Computed values

* amorphous In-Ga-Zn oxide (In:Ga:Zn = 10:1:1), In atom (bonded to 5 O at 2.09 to 2.26 Å), defect-free, quenched sample 7: r²SCAN (remark: such values missed their lab check, which had only other elements; a learned potential made the glass) ¹¹⁵In nuclear quadrupole coupling constant (C_Q) 199 MHz, EFG asymmetry parameter η 0.83